{"formula": "NbZnGa", "sg": "P63/mmc, #194", "xc": "PBEsol+DMFT", "largest long-lived d-shell local moment in the paramagnetic state [μB]": 0.261, "maximum equal-time d-shell moment [μB]": 1.801, "QP mass enhancement": 1.215}
{"formula": "MnNi2Bi3S6", "sg": "C2/m, #12", "xc": "PBEsol+DMFT", "largest long-lived d-shell local moment in the paramagnetic state [μB]": 2.353, "maximum equal-time d-shell moment [μB]": 2.767}
{"formula": "rhombohedral CoLa2MnO6", "xc": "PBEsol+DMFT", "largest long-lived d-shell local moment in the paramagnetic state [μB]": 2.968, "maximum equal-time d-shell moment [μB]": 3.153}
{"formula": "MnFe14Al", "sg": "Cmmm, #65", "xc": "PBEsol+DMFT", "largest long-lived d-shell local moment in the paramagnetic state [μB]": 2.409, "maximum equal-time d-shell moment [μB]": 2.907}
{"formula": "Ag2TiS3", "sg": "Cmc21, #36", "case": "keeping the Ag2GeS3 lattice", "xc": "PBEsol+DMFT", "largest long-lived d-shell local moment in the paramagnetic state [μB]": 0.000, "maximum equal-time d-shell moment [μB]": 1.484}
{"formula": "Fe2PdAl2B2", "sg": "Cmmm", "xc": "PBEsol+DMFT", "largest long-lived d-shell local moment in the paramagnetic state [μB]": 0.690, "maximum equal-time d-shell moment [μB]": 1.772, "QP mass enhancement": 2.119}
{"formula": "Cs2NiTeO6", "sg": "P-3m1, #164", "case": "at p = 4 GPa", "xc": "PBEsol+DMFT", "largest long-lived d-shell local moment in the paramagnetic state [μB]": 0.018, "maximum equal-time d-shell moment [μB]": 1.176}
{"formula": "Ti3InO", "sg": "Cmcm", "case": "at 6 GPa", "xc": "PBEsol+DMFT", "largest long-lived d-shell local moment in the paramagnetic state [μB]": 0.234, "maximum equal-time d-shell moment [μB]": 1.644, "QP mass enhancement": 1.290}